cubic BaSnO<sub>3</sub> in Pm-3m, lanthanum incorporated on the barium sublattice (LaBa), on 1 of 8 sublattice sites by PET-OMat-S+D3(BJ) (machine-learned potential) → substitution energy -1.43 eV
ordered InP<sub>0.5</sub>Sb<sub>0.5</sub>(11-20) surface in R-3m, 8.0 Å thin film by PBE → workfunction 4.11 eV
stannite-type CuZn<sub>2</sub>InSe<sub>4</sub>, neutral zinc vacancy (VZn), pure-element reservoirs, 32-atom supercell by r²SCAN → formation enthalpy 2.56 eV
D024 TiPd<sub>3</sub>(0001) surface in P6<sub>3</sub>/mmc, 6.8 Å thin film by MEAM (force field) → surface energy 2.02 J m-2